Computed values

CGeY<sub>3</sub> in Pm-3m, no. 221 by r²SCAN => calculated VBM–CBM gap 0.00 eV
InO<sub>3</sub>Sb in Pnma, no. 62 by GGA-PBEsol => calculated VBM–CBM gap 1.68 eV
CrF<sub>6</sub>MgRb in P312, no. 149 by SCAN0 => calculated VBM–CBM gap 7.79 eV
CdClCs<sub>2</sub>I<sub>3</sub> in Immm, no. 71 by DFT-LDA => calculated VBM–CBM gap 1.75 eV